Calculated properties

amorphous SiO2 with 4.1 OH per nm², reaction O-SiH2(NEt2)* → O-SiH2(NHEt)* + CH2=CH2 (alkene elimination; following O-H* + SiH2(NEt2)2 → O-SiH2(NEt2)* + HNEt2; the grafted Si is bonded to one O of the surface), 1.45 nm² cell
functional: ωB97M-V//r2SCAN+rVV10 with a CCSD(T) cluster correction
remark: not checked against measurements; one patch of a glass that a learned potential made
activation barrier: 2.29 eV
reverse barrier (from the adsorbed products): 1.45 eV

Si substituting for Sc at the Σ5 (210)[001] symmetric tilt grain boundary in L12 Al3Sc, one solute atom per 1.12 nm²
functional: PBEsol
remark: not checked against measurements; the solute relaxes over 1 Å off that site
segregation energy from a substitutional site in bulk Al3Sc (negative if bound) (most stable site): -1.07 eV

otherwise clean Si(001)-2×1, reaction GeH2* → Ge* + H2(g) (elimination from an adsorbed fragment; the group's H leaves with one of its own H atoms) bridging neighbouring atoms of two dimers in one row (Si and Si), 2.36 nm² cell
functional: RPBE//r2SCAN+rVV10
remark: not checked against measurements; a state with two lone dangling bonds may have a lower, spin-polarized form; includes a rearrangement after desorption
desorption energy of the gaseous product: -0.66 eV

monoclinic (P21/c) Hf0.5Zr0.5O2 with La on 3.12% and Y on 3.12% of cation sites and compensating vacancies on 1.56% of O sites, fully relaxed, single Hf15Zr15LaYO63 SQS
functional: r2SCAN+rVV10
remark: not checked against measurements
shortest edge of the pseudocubic cell: 5.130 Å
middle edge of the pseudocubic cell: 5.230 Å
longest edge of the pseudocubic cell: 5.295 Å